First-principles data

With r²SCAN, we obtain for Sr2Pt13Au4 intermetallic in #166 an enthalpy of formation of -0.3 eV/atom. With r2SCAN+U, we obtain for Rb2FeSO4F2 in #11 a cell volume per atom of 17 Å^3/atom. Calculations on the barium aluminum telluride BaAl2Te4 in #125 with r²SCAN yield a magnetic moment per atom of 0.0 μB/atom. Calculations on the (11-20) surface of palladium boride PdB in #194 with r²SCAN yield a work function of 4.9 eV. With r2SCAN+rVV10, we obtain for the thallium manganese oxide Tl2MnO4 in #12 an enthalpy of formation of -1.3 eV/atom. Calculations on the cobalt vanadium fluoride CoVF9 in #1 with r2SCAN+U yield a theoretical band gap of 2.0 eV. Calculations on Si3ON3H in #4 with r²SCAN yield an enthalpy of formation of -1.4 eV/atom. Calculations on RhSn intermetallic in #198 with PBE yield a ρ_calc of 10.45 g/cm³, an E_hull (compound itself excluded from the hull) of 12 meV per atom, a cohesive energy Ec of 4.89 eV/atom and a DOS(EF) of 0.24 per eV per atom.